DFT results

r²SCAN gives Cd2SnSiP4 (I-4) (temperature: 300) a lattice thermal conductivity along c at 300 K by the Boltzmann equation in r2SCAN of 10.99 W/(m K).
r²SCAN predicts that the (013) surface of LiSrIn4 (Immm) has a surface energy of 0.66 J/m2.
HSE predicts that Cu2TiSe3 (C2/m) has a net magnetic moment of 0.00 μB/atom.
r²SCAN predicts that a (201)-oriented surface of SrPd4Sb2 (P4_2/mnm) has a work function of 3.95 eV.
r²SCAN gives ScHf2N3 (Immm) a formation energy of -2.05 eV/atom.
r2SCAN+rVV10 predicts that Y3Se2S (Immm) has a density of 5.55 g/cm³, an energy above competing phases of 13 meV/atom, a cohesive energy of 5.70 eV/atom and a states at Fermi level of 0.45 per eV per atom.
r²SCAN gives LiTiGa6 (P4/mmm) a density of 6.38 g/cm³, an energy above competing phases of 53 meV/atom, a cohesive energy of 3.18 eV/atom and a states at Fermi level of 0.29 per eV per atom.
HSE gives Na4Sn5O12 (P-1) a formation energy of -1.65 eV/atom.
r2SCAN+rVV10 predicts that Ti2Cu3 (P4/nmm) has a net magnetic moment of 0.00 μB/atom.
HSE gives InAlSb2 (R3m) a formation energy of -0.24 eV/atom.
r2SCAN+U with independent particles and r2SCAN+U's gap, at 589 nm predicts that spinel cadmium iron oxide has a birefringence at 589 nm, if that lies below the direct gap of 0.006 and a refractive index at 589 nm, if that lies below the direct gap of 2.56.
r2SCAN+U predicts that Ni2FePdO6 (R3) (remark: the magnetic order is undecided) has a largest atomic moment of 3.92 μB, a magnetisation of 0.23 T, a size of the spin polarisation at Fermi level of 100 % and a lead of parallel spins over the best other order of -23 meV per magnetic atom.
r2SCAN, with independent particles gives CaNiZn (P-62m) a film's extinction coefficient k at 248 nm of 1.59 and a film's refractive index n at 248 nm of 1.09.
r2SCAN with the coupling to phonons gives Ti4CN3 (Pm-3m) a Sommerfeld coefficient γ in r2SCAN of 10.71 mJ/(mol K²).
r2SCAN+U gives BaGd2NiO5 (Immm) (remark: without scattering by spins) a lattice thermal conductivity along a at 300 K by the Boltzmann equation in r2SCAN+U of 3.73 W/(m K), a lattice thermal conductivity along b at 300 K by the Boltzmann equation in r2SCAN+U of 2.86 W/(m K), a lattice thermal conductivity along c at 300 K by the Boltzmann equation in r2SCAN+U of 2.29 W/(m K), a lattice thermal conductivity in its best direction at 300 K by the Boltzmann equation in r2SCAN+U of 3.73 W/(m K) and a mean lattice thermal conductivity with one isotope of each element at 300 K by the Boltzmann equation in r2SCAN+U of 2.97 W/(m K).
r2SCAN, for the best-conducting or the mean polarisation gives Zr3Ge (P4_2/n) (remark: above a zero of ε1 at 2.71 eV that is too damped to count) an energy of the lowest plasmon for the best-conducting or the mean polarisation of 17.04 eV.
HSE gives Ba2Mo3O10 (C2/m) a calculated band gap of 0.00 eV.
r²SCAN predicts that LaAuSn (P6_3mc) has a width of the hyperbolic range of photon energy of 0.00 eV, a chroma C* of 8.8, a lightness L* of 79, a redness a* of 8, a yellowness b* of 4 and a share of sunlight that a flat surface absorbs of 45 %.
r²SCAN predicts that Cu2MgGeTe4 (I-42m) has a rise of the highest Raman-active line for 1% of linear compression of 11.4 cm⁻¹.
r²SCAN predicts that BeTe (beryllium telluride) (F-43m) has a volume of 22.6 Å³/atom.
r2SCAN+rVV10 gives Sc5GeTe5 (C2/m) a width of the clear window above the lowest plasmon of 0.04 eV, a width of the hyperbolic range of photon energy of 0.00 eV, a chroma C* of 1, a lightness L* of 69, a redness a* of -1 and a yellowness b* of -1.
DD-r2SCANH with spin-orbit coupling predicts that HfNF (P2_1/c) has an excess of the least direct gap over the band gap by DD-r2SCANH of 0.45 eV.
r²SCAN predicts that RaMg2Sb2O8 (R-3) has a lattice thermal conductivity in its best direction at 300 K by the Boltzmann equation in r2SCAN of 1.91 W/(m K).
r²SCAN gives Co7NiSi16 (Fm-3m) a volume of 12.5 Å³/atom.